First-principles data

According to PET-OMAD-S (machine-learned potential), half-Heusler ZrIrAs has a longitudinal speed of sound in a polycrystal of 4.521 km/s, a transverse speed of sound in a polycrystal of 2.117 km/s and an elastic Debye temperature of 266.2 K.
According to optB86b-vdW, V3MoS5Se3 (space group P3m1, No. 156) (remark: doubtful: it includes the strain energy of another functional's geometry) has a formation energy of -0.93 eV per atom.
At the DFT-LDA level, W3HfSe4Te4 (space group Pmm2, No. 25) (remark: doubtful: it includes the strain energy of another functional's geometry) shows a formation energy of -0.38 eV per atom.
According to r²SCAN+D3(BJ), Hf2SnPtSe8 (space group P2/m, No. 10) has a lowest optical phonon at the zone centre (negative if imaginary) of -57.12 cm⁻¹.
At the optPBE-vdW level, Sr2Au2Zn3Si3 (space group C2) (remark: doubtful: the cell and its end members may not have kept one structure) shows an energy of mixing from SrAuZn3 and SrAuSi3 in the I4mm structure of 24.93 meV/atom.
According to GGA-PBEsol, HfMo2Si6 (space group C222, No. 21) has a volume of 14.0 Å³ per atom.
According to HSE, Mg3Zn3S2Se4 (space group Cm, No. 8) (+2% [010] uniaxial strain, lateral dimensions fixed) has a calculated band gap of 2.97 eV.
According to r²SCAN, CsKBaMnBr6 (space group P3m1, No. 156) (remark: doubtful: the cell and its end members may not have kept one structure) has an energy of mixing from Cs2BaMnBr6 and K2BaMnBr6 in the P-3m1 structure of 1.135 meV/atom.
At the GGA-PBEsol level, MoCuAl (space group I4mm, No. 107) shows a density of states within about 0.2 eV of the Fermi level of 0.511 states/eV per atom, a mean Fermi velocity of 4.741 10⁵ m/s, a Drude plasma energy (mean over directions) of 5.136 eV, a Drude plasma energy (in the basal plane) of 5.572 eV, a Drude plasma energy (along c) of 4.129 eV and a resistivity times mean free path, ρλ (mean over directions) of 10.22 10⁻¹⁶ Ω m².
At the DFT-LDA level, MgSnF6 (magnesium hexafluorostannate) (space group R-3, No. 148) shows a volume of 10.6 Å³ per atom.
At the r²SCAN level, SrMoF6 (space group P312, No. 149) ((11-20) plane strained biaxially by +1.6%) shows a volume of 17.0 Å³ per atom.
At the DD-r²SCANH level, RbRhSe2 (space group R-3m, No. 166) shows a calculated band gap of 1.56 eV.
According to HSE, ScIn2GaN4 (space group Pmm2, No. 25) has a calculated smallest direct gap of 1.491 eV.
At the r²SCAN+SOC level, WNbCSi (space group Pmm2) shows a calculated band gap of 0.00 eV.
According to GGA-PBEsol, SrCaS2 (space group R-3m) has a static dielectric constant of 11.6.
At the GGA-PBEsol level, Zr4SiSn (space group I422) shows an elastic constant C33 of 241.3 GPa, an elastic constant C44 of 101.5 GPa, a Drude plasma energy (mean over directions) of 3.248 eV, a Drude plasma energy (in the basal plane) of 2.749 eV, a Drude plasma energy (along c) of 4.065 eV and a resistivity times mean free path, ρλ (mean over directions) of 20.96 10⁻¹⁶ Ω m².
According to SOGGA, SnZr3SeTe7 (space group Pm, No. 6) (remark: doubtful: it includes the strain energy of another functional's geometry) has a formation energy of -0.68 eV per atom.
According to r²SCAN, ScAlTa2O8 (space group Cmmm, No. 65) has a hole mass (harmonic mean over directions) of 1.953 m_e.
According to r²SCAN, YWN3 (space group Pm, No. 6) ((001) plane strained biaxially by +1.2%) has a volume of 15.5 Å³ per atom.
According to BEEF-vdW, Cu2CdSiS2Te2 (space group C2, No. 5) (+2% [001] uniaxial strain, lateral dimensions fixed) has an energy relative to the unstrained cell of 2.022 meV/atom and a uniaxial stress, positive in tension of 1.407 GPa.
At the DFT-LDA level, Na2LaBiTe4 (space group P2/m, No. 10) shows a volume of 31.5 Å³ per atom.
According to r²SCAN, EuY2O4I (space group P4/mmm, No. 123) has a volume of 18.4 Å³ per atom.
At the GGA-PBEsol level, SrHfO3 (strontium hafnate) (space group R-3, No. 148) shows a volume of 14.6 Å³ per atom.
At the r²SCAN level, Ag3AlGa2O6 (space group C2/m, No. 12) (+2% [001] uniaxial strain, lateral dimensions fixed) shows a lowest optical phonon at the zone centre (negative if imaginary) of 85.20 cm⁻¹, a mean electronic relative permittivity of 5.548 and a long-wavelength refractive index (mean over directions) of 2.356.
At the r²SCAN level, SrZnB2O5 (space group C2, No. 5) shows a lowest optical phonon at the zone centre (negative if imaginary) of 104.9 cm⁻¹, a mean electronic relative permittivity of 2.878 and a long-wavelength refractive index (mean over directions) of 1.696.
According to MS-PBEl, Ti4RuPd (space group P4/mmm) (-2% biaxial strain in the (001) plane) has a calculated band gap of 0.00 eV.
According to r²SCAN, KLaSn2O6 (space group Imm2) (on the lattice of KLaTi2O6) has a calculated band gap of 3.77 eV.
At the r²SCAN level, SrPbSSe (space group P4/mmm, No. 123) shows a lowest optical phonon at the zone centre (negative if imaginary) of -61.89 cm⁻¹.
According to r²SCAN, AgHg2AlTe4 (space group I-42m, No. 121) has a calculated band gap of 0.51 eV.
According to HSE, Cs2AgTlCl2F4 (space group I4/mmm) (remark: doubtful: it includes the strain energy of another functional's geometry) has an energy of mixing from Cs2AgTlF6 and Cs2AgTlCl6 in the Fm-3m structure of 37.61 meV/atom.
At the LAK level, Sc2ZnAl (space group Fm-3m) shows a density of states within about 0.2 eV of the Fermi level of 0.546 states/eV per atom and a mean Fermi velocity of 4.081 10⁵ m/s.
According to DFT-LDA, SrMgZnSi2 (space group I-4m2, No. 119) has a density of states within about 0.2 eV of the Fermi level of 0.270 states/eV per atom.